DFT results

Within r2SCAN+rVV10, CsRuS2 (No. 12) is found to have a hole mass (at 10° from the normal to the ab plane) of 2.6 m_e, a hole mass (along b) of 3.3 m_e and a hole mass (at 10° from a) of 7.2 m_e. Within r2SCAN, Mg2AlTaN4 (No. 31) is found to have a mean Bader basin volume (Mg) of 5.2 Å³, a mean Bader basin volume (Al) of 3.9 Å³, a mean Bader basin volume (Ta) of 11.6 Å³ and a mean Bader basin volume (N) of 18.2 Å³. LaPd2GaSi (No. 129) was studied in r2SCAN, where its electrons per atom (filled shells, La 5d) equals 2.1, its band centre from the Fermi level (filled shells, La 5d) equals -2.47 eV, its electrons per atom (filled shells, La 4f) equals 0.2, its band centre from the Fermi level (filled shells, La 4f) equals -1.99 eV, its electrons per atom (filled shells, Pd 4d) equals 9.2 and its band centre from the Fermi level (filled shells, Pd 4d) equals -3.67 eV. Tl2SrP2O6 (No. 12) was studied in r2SCAN, where its computed band gap equals 3.77 eV. ordered Sr0.5Ca0.5Ge2 (No. 216) was studied in r2SCAN, where its nearest neighbours (Ge–Ge) equals 2.66 Å, its nearest neighbours (Ca–Ge) equals 3.39 Å and its nearest neighbours (Sr–Ge) equals 3.44 Å. Fr2Pu3O8(TeO3)2 (No. 2) was studied in r2SCAN+U, where its electrons per atom (filled shells, Pu 6d) equals 1.6, its band centre from the valence band top (filled shells, Pu 6d) equals -3.69 eV, its electrons per atom (filled shells, Pu 5f) equals 4.8, its band centre from the valence band top (filled shells, Pu 5f) equals -2.03 eV, its electrons per atom (filled shells, Te 5s) equals 1.3 and its band centre from the valence band top (filled shells, Te 5s) equals -8.29 eV. Ag3Au8Al2 (No. 10) was studied in r2SCAN, where its formation energy equals -0.15 eV/atom. Within r2SCAN, YRuB2 (No. 62) is found to have an electrons per atom (filled shells, Y 4d) of 2.0, a band centre from the Fermi level (filled shells, Y 4d) of -2.76 eV, an electrons per atom (filled shells, Ru 4d) of 7.1, a band centre from the Fermi level (filled shells, Ru 4d) of -2.76 eV, an electrons per atom (filled shells, B 2p) of 2.5 and a band centre from the Fermi level (filled shells, B 2p) of -3.89 eV. ScZr3Ir4 (No. 47) was studied in r2SCAN, where its permittivity at 633 nm (ε1) equals 0.87 and its permittivity at 633 nm (ε2) equals 22. Within r2SCAN+rVV10, RbNa2PuI6 (No. 146) is found to have a sizes of spin moments (with spin-orbit coupling, Pu) of 4.76 μB and a net spin moment (with spin-orbit coupling) of 4.87 μB per formula unit. Within r2SCAN, Ca3Pd4Ge4 (I-43m) is found to have a nearest neighbours (Pd–Ge) of 2.35 Å and a nearest neighbours (Ca–Ge) of 3.15 Å. Within r2SCAN, La7Ir2Te2 (No. 44) is found to have an electrons per atom (filled shells, Te 5s) of 1.6, a band centre from the Fermi level (filled shells, Te 5s) of -11.87 eV, an electrons per atom (filled shells, Te 5p) of 4.4 and a band centre from the Fermi level (filled shells, Te 5p) of -3.64 eV. LaCuSbO (No. 129) was studied in r2SCAN, where its resistivity times mean free path along worst axis equals 89.0 ×10⁻¹⁶ Ω m². Cu8Au2Si (No. 12) was studied in r2SCAN, where its volume equals 12.7 Å³/atom. Within r2SCAN, Na4PaF10 (No. 83) is found to have a nearest neighbours (F–F) of 2.00 Å, a nearest neighbours (Pa–F) of 2.20 Å and a nearest neighbours (Na–F) of 2.30 Å. Within r2SCAN+U, Pb2VOF6 (No. 15) is found to have a magnetisation of 0.079 T.